{"formula": "the gas-phase reaction As(NCO)3 → As(NCO)2 + NCO", "xc": "r2SCAN-D4//PBE0-D3(BJ)", "remark": "not checked against measurements", "bond dissociation enthalpy at 298 K [kJ/mol]": 306.1}